Computed values

We ran r²SCAN with a full core hole on an O atom (neighbours In at 2.08 Å (which has 4 O), In at 2.10 Å (6 O), In at 2.11 Å (5 O), In at 2.23 Å (6 O); 2.82 Å from the defect) at an O vacancy (charge +2; the missing O was bonded to 4 In; nearest metals In at 2.4 Å, In at 2.6 Å, In at 2.6 Å, In at 2.7 Å and Ga at 3.8 Å) in amorphous In-Ga-Zn oxide (In:Ga:Zn = 3:2:1) (1 eV broadening, energy scale calibrated to ZnO's measured peak) (remark: such values missed their lab check; a learned potential made the glass) and found that its photon energy at which the O K-edge absorption cross section first reaches 0.25 Mb is 531.73 eV, its E_centroid (O K-edge XAS, 528–548 eV) is 538.66 eV, its O K-edge NEXAFS peak position (1st of 4) is 534.2 eV, its O K-edge photoabsorption peak location (no. 2 of 4) is 536.1 eV, its O K-edge absorption peak energy (3rd of 4 peaks) is 537.4 eV and its photon energy of the 4th of 4 absorption maxima at the oxygen K edge is 540.3 eV.
We ran LAK with a full core hole on r²SCAN geometries on the O atom (of those within 4 Å) whose 1s level changes most at an O vacancy (charge +2) in amorphous indium zinc oxide with an atomic In:Zn ratio of 1:5 (remark: such values missed their lab check; a learned potential made the glass; some sites aren't minima in HSE06; some sites include a lasting rearrangement of the glass) and found that its site-averaged O K-edge XANES onset energy (9 sites with 4 Zn nearest neighbors, 0.25 Mb cross-section criterion, 1 eV broadening, energy scale aligned with the measured ZnO peak) is 531.84 eV, its mean O K-edge centroid energy for 25 sites (528–548 eV window, 1 eV broadening, calibrated against the experimental ZnO peak) is 538.44 eV, its O K-edge absorption centroid (528–548 eV, 1 eV broadening, calibrated to the measured ZnO peak, minimum over 25 sites) is 538.07 eV, its O K-edge absorption centroid (528–548 eV, 1 eV broadening, calibrated to the measured ZnO peak, maximum over 25 sites) is 538.88 eV, its site-to-site variation (1σ) in the O K-edge XAS centroid energy across 25 sites is 0.22 eV and its spectral centroid E_c of the O K-edge absorption over 528–548 eV at 1 eV broadening, calibrated using the measured ZnO peak and averaged over the 3 sites with 2 In + 2 Zn coordination is 538.28 eV.
We ran r²SCAN with half a core hole on an O atom (of a hydroxyl; neighbours Zn at 2.05 Å (which has 4 O), Zn at 2.23 Å (4 O), In at 2.29 Å (6 O), Zn at 2.44 Å (5 O); H at 0.972 Å; 0.97 Å from the defect) at interstitial H (charge +1; as a hydroxyl; nearest metals Zn at 2.4 Å, Zn at 2.6 Å, Zn at 2.6 Å, In at 2.7 Å and Zn at 2.8 Å) in amorphous indium zinc oxide with an atomic In:Zn ratio of 1:2 (1 eV broadening, energy scale calibrated to ZnO's measured peak) (remark: such values missed their lab check; a learned potential made the glass) and found that its photon energy at which the O K-edge absorption cross section first reaches 0.25 Mb is 533.71 eV, its E_centroid (O K-edge XAS, 528–548 eV) is 539.81 eV and its photon energy at the only peak of the oxygen K-edge X-ray absorption spectrum is 538.7 eV.
We ran r²SCAN with half a core hole on an O atom (neighbours Ga at 1.83 Å (which has 5 O), Zn at 1.90 Å (4 O), Zn at 1.91 Å (4 O)) in low-density non-crystalline InGaZnO4 (mass density 5.53 g/cm³) (defect-free, quenched sample 7, 1 eV broadening, energy scale calibrated to ZnO's measured peak) (remark: such values missed their lab check; a learned potential made the glass) and found that its photon energy at which the O K-edge absorption cross section first reaches 0.25 Mb is 532.32 eV, its E_centroid (O K-edge XAS, 528–548 eV) is 539.17 eV, its O K-edge NEXAFS peak position (1st of 3) is 534.8 eV, its O K-edge photoabsorption peak location (no. 2 of 3) is 536.6 eV and its O K-edge absorption peak energy (3rd of 3 peaks) is 541.5 eV.
We ran LAK with a full core hole on r²SCAN geometries on an O atom (neighbours In at 2.15 Å (which has 5 O), In at 2.16 Å (5 O), In at 2.27 Å (4 O), In at 2.33 Å (6 O); 2.94 Å from the defect) at an O vacancy (charge 0; the missing O was bonded to 3 In; nearest metals In at 1.9 Å, In at 2.0 Å, In at 2.3 Å, In at 2.5 Å and In at 3.4 Å) in In2O3 (amorphous) (1 eV broadening, energy scale calibrated to ZnO's measured peak) (remark: such values missed their lab check; a learned potential made the glass; it may ionize in a larger cell; includes a lasting rearrangement of the glass) and found that its photon energy at which the O K-edge absorption cross section first reaches 0.25 Mb is 531.26 eV, its E_centroid (O K-edge XAS, 528–548 eV) is 537.97 eV, its O K-edge NEXAFS peak position (1st of 3) is 533.1 eV, its O K-edge photoabsorption peak location (no. 2 of 3) is 535.7 eV and its O K-edge absorption peak energy (3rd of 3 peaks) is 538.5 eV.
We ran LAK with a full core hole on r²SCAN geometries on an O atom (neighbours Zn at 2.04 Å (which has 4 O), In at 2.14 Å (6 O), In at 2.15 Å (5 O), In at 2.17 Å (5 O)) in amorphous In-Zn oxide (In:Zn = 2:1) (defect-free, quenched sample 5, 1 eV broadening, energy scale calibrated to ZnO's measured peak) (remark: such values missed their lab check; a learned potential made the glass) and found that its photon energy at which the O K-edge absorption cross section first reaches 0.25 Mb is 531.66 eV, its E_centroid (O K-edge XAS, 528–548 eV) is 538.65 eV, its O K-edge NEXAFS peak position (1st of 3) is 533.4 eV, its O K-edge photoabsorption peak location (no. 2 of 3) is 537.3 eV and its O K-edge absorption peak energy (3rd of 3 peaks) is 539.2 eV.
When an O atom (neighbours Zn at 1.89 Å (which has 3 O), Zn at 1.98 Å (4 O), Zn at 2.08 Å (4 O), Zn at 2.12 Å (4 O)) in amorphous Ga-Zn oxide (Ga:Zn = 1:2) (defect-free, quenched sample 4, 1 eV broadening, energy scale calibrated to ZnO's measured peak) is calculated with r²SCAN with half a core hole (remark: such values missed their lab check; a learned potential made the glass), the photon energy at which the O K-edge absorption cross section first reaches 0.25 Mb is 531.62 eV, the E_centroid (O K-edge XAS, 528–548 eV) is 538.93 eV, the O K-edge NEXAFS peak position (1st of 4) is 534.2 eV, the O K-edge photoabsorption peak location (no. 2 of 4) is 536.8 eV, the O K-edge absorption peak energy (3rd of 4 peaks) is 541.8 eV and the photon energy of the 4th of 4 absorption maxima at the oxygen K edge is 545.8 eV.
When an O atom (neighbours Ga at 1.93 Å (which has 4 O), Zn at 1.94 Å (4 O), Ga at 2.00 Å (3 O), Zn at 2.07 Å (4 O); 1.7 Å from the defect) at an O vacancy (charge 0; the missing O was bonded to 2 Ga and 1 Zn; nearest metals Ga at 1.4 Å, Zn at 1.8 Å, Ga at 2.0 Å, Zn at 3.1 Å and Zn at 3.2 Å) in amorphous gallium zinc oxide with an atomic Ga:Zn ratio of 1:1 (1 eV broadening, energy scale calibrated to ZnO's measured peak) is calculated with r²SCAN with half a core hole (remark: such values missed their lab check; a learned potential made the glass), the photon energy at which the O K-edge absorption cross section first reaches 0.25 Mb is 532.41 eV, the E_centroid (O K-edge XAS, 528–548 eV) is 539.30 eV, the O K-edge NEXAFS peak position (1st of 4) is 533.9 eV, the O K-edge photoabsorption peak location (no. 2 of 4) is 536.5 eV, the O K-edge absorption peak energy (3rd of 4 peaks) is 539.5 eV and the photon energy of the 4th of 4 absorption maxima at the oxygen K edge is 541.8 eV.